Crystal & Space group & Case & Theory & Index of refraction n(λ → ∞) at the independent-particle level & Long-wavelength birefringence in the independent-particle approximation & measured \\
\hline
CsNaSnSe3 & Cmcm & gap: HSE06, wavelength: 589, thickness: 500 & r2SCAN+rVV10 with independent particles and HSE06's gap, at long wavelengths & 2.23 & 0.043 & - \\
Pd₂NaCs₃H₄ & Cmcm & gap: HSE06, wavelength: 589, thickness: 500 & r2SCAN with independent particles and HSE06's gap, at long wavelengths & 2.30 & 0.441 & - \\
LaRhO3 & Pnma & gap: HSE06, wavelength: 589, thickness: 500 & r2SCAN with independent particles and HSE06's gap, at long wavelengths & 2.73 & 0.066 & - \\
RbBF₄ (rubidium tetrafluoroborate) & I4₁/amd & gap: HSE06, wavelength: 280, thickness: 500 & r2SCAN with independent particles and HSE06's gap, at long wavelengths & 1.37 & 0.000 & RbBF4 (Pnma): refractive index 1.333 (at 589 nm) \\
Sn₃PbO₈ & Pmn2₁ & gap: HSE06, wavelength: 450, thickness: 500 & r2SCAN+rVV10 with independent particles and HSE06's gap, at long wavelengths & 2.07 & 0.077 & - \\
Ba₂SbCl & Pnma & gap: HSE06, wavelength: 589, thickness: 500 & r2SCAN+rVV10 with independent particles and HSE06's gap, at long wavelengths & 2.58 & 0.233 & - \\
CrWCl6 & P2/m & gap: own, wavelength: 589, thickness: 500 & r2SCAN+U with independent particles and r2SCAN+U's gap, at long wavelengths & 1.77 & 0.183 & - \\
ordered Sr₁.₅Ca₁.₅P₂ & P3m1 & gap: HSE06, wavelength: 589, thickness: 500 & r2SCAN with independent particles and HSE06's gap, at long wavelengths & 2.46 & 0.041 & - \\
ZrS₃ (zirconium trisulfide) & P2₁/m & gap: own, wavelength: 589, thickness: 500 & r2SCAN with independent particles and r2SCAN's gap, at long wavelengths & 2.77 & 0.263 & - \\
In₂Ca₃As₄ & Pnnm & gap: G0W0, wavelength: 589, thickness: 500 & r2SCAN with independent particles and G0W0's gap, at long wavelengths & 3.13 & 0.110 & - \\
CsSbSe₂ & P2₁/c & gap: HSE06, wavelength: 589, thickness: 500 & r2SCAN+rVV10 with independent particles and HSE06's gap, at long wavelengths & 2.61 & 0.475 & - \\
Na₃Nb₃O₁₂B₂ & Cc & gap: G0W0, wavelength: 589, thickness: 500 & r2SCAN with independent particles and G0W0's gap, at long wavelengths & 1.93 & 0.012 & - \\
CdHg₄Pb₂F₁₀ & I4/mmm & gap: HSE06, wavelength: 589, thickness: 500 & r2SCAN with independent particles and HSE06's gap, at long wavelengths & 1.95 & 0.240 & - \\
GaAgTl₂F₆ & R-3 & gap: HSE06, wavelength: 589, thickness: 500 & r2SCAN+rVV10 with independent particles and HSE06's gap, at long wavelengths & 1.77 & 0.021 & - \\
Ga2B3P5O20 & C2 & gap: HSE06, wavelength: 589, thickness: 500 & r2SCAN with independent particles and HSE06's gap, at long wavelengths & 1.56 & 0.011 & - \\
V₂FeSbO₈ & Cmmm & gap: own, wavelength: 589, thickness: 500 & r2SCAN+U with independent particles and r2SCAN+U's gap, at long wavelengths & 2.59 & 0.191 & - \\
BaSrS4 & C2 & gap: HSE06, wavelength: 589, thickness: 500 & r2SCAN+rVV10 with independent particles and HSE06's gap, at long wavelengths & 2.20 & 0.414 & - \\
Ca₃P₃N₇ & P2/c & gap: G0W0, wavelength: 589, thickness: 500 & r2SCAN with independent particles and G0W0's gap, at long wavelengths & 1.99 & 0.047 & - \\
Cs2PtP2 & Cmcm & gap: HSE06, wavelength: 589, thickness: 500 & r2SCAN+rVV10 with independent particles and HSE06's gap, at long wavelengths & 2.68 & 0.481 & - \\
TiNBr (titanium nitride bromide) & Pca2₁ & gap: HSE06, wavelength: 589, thickness: 500 & r2SCAN+rVV10 with independent particles and HSE06's gap, at long wavelengths & 2.23 & 0.129 & - \\
SrCaF4 & R-3m & gap: HSE06, wavelength: 589, thickness: 500 & r2SCAN with independent particles and HSE06's gap, at long wavelengths & 1.46 & 0.002 & - \\
Mg2IrH5 & Cmcm & gap: HSE06, wavelength: 589, thickness: 500 & r2SCAN+rVV10 with independent particles and HSE06's gap, at long wavelengths & 2.43 & 0.263 & - \\
Ba2IrH5 & P4/nmm & gap: HSE06, wavelength: 589, thickness: 500 & r2SCAN with independent particles and HSE06's gap, at long wavelengths & 2.76 & 0.393 & - \\
CaSrSi & Pnma & gap: HSE06, wavelength: 589, thickness: 500 & r2SCAN with independent particles and HSE06's gap, at long wavelengths & 3.51 & 0.015 & - \\
YBiO2I2 & P4mm & gap: HSE06, wavelength: 775, thickness: 500 & r2SCAN with independent particles and HSE06's gap, at long wavelengths & 2.39 & 0.162 & - \\
SbBr₄Cl & P-1 & gap: HSE06, wavelength: 589, thickness: 500 & r2SCAN+D4 with independent particles and HSE06's gap, at long wavelengths & 2.17 & 0.252 & - \\
PdRb₂S₆ & P4₂/m & gap: HSE06, wavelength: 589, thickness: 500 & r2SCAN+rVV10 with independent particles and HSE06's gap, at long wavelengths & 2.34 & 0.096 & - \\
anti-K2NiF4-type Ca₄As₂O & - & gap: HSE06, wavelength: 589, thickness: 500 & r2SCAN with independent particles and HSE06's gap, at long wavelengths & 2.60 & 0.082 & - \\
PdAg₂Cl₅ & P-1 & gap: HSE06, wavelength: 589, thickness: 500 & r2SCAN with independent particles and HSE06's gap, at long wavelengths & 4.17 & 3.953 & - \\
SnBiBr₂ & P2₁/m & gap: HSE06, wavelength: 589, thickness: 500 & r2SCAN+rVV10 with independent particles and HSE06's gap, at long wavelengths & 3.13 & 0.093 & - \\
SrH₂ (strontium hydride) & Fm-3m & gap: HSE06, wavelength: 589, thickness: 500 & r2SCAN with independent particles and HSE06's gap, at long wavelengths & 1.78 & 0.000 & - \\
Cs3Au3Sb2 & R-3m & gap: HSE06, wavelength: 589, thickness: 500 & r2SCAN+rVV10 with independent particles and HSE06's gap, at long wavelengths & 2.83 & 0.026 & - \\